the reaction cyclo[CCHCHCHCH]* → CHCHCHCHC* on Al/Cu-terminated θ-CuAl2(101) was studied in RPBE//rev-vdW-DF2 (remark: not checked against measurements), where its ΔE<sub>rxn</sub> (species adsorbed separately) equals 0.95 eV.